First-principles data

Q: What does DFT-r2SCAN give for NaRuF6 (space group F-43m)?
A: The E_form is -2.23 eV/atom.

Q: What does DFT-r2SCAN give for Nb6Fe16Al4Si3 (space group I4/mmm)?
A: The computed energy band gap is 0.00 eV.